Q: What does DFT-r2SCAN give for V4NiGa in No. 65?
A: The interband ε_2 at 0.5 eV is 74, the interband ε_2 at 0.75 eV is 66, the interband ε_2 at 1 eV is 41, the interband ε_2 at 1.25 eV is 34, the interband ε_2 at 1.5 eV is 30 and the interband ε_2 at 2 eV is 21.

Task: estimate the DFT-r2SCAN result for Sr2Ag4Zn3Sn in No. 115.
Answer: interband ε_2 at 0.5 eV 88, interband ε_2 at 0.75 eV 54, interband ε_2 at 1 eV 36, interband ε_2 at 1.25 eV 37, interband ε_2 at 1.5 eV 29 and interband ε_2 at 2 eV 12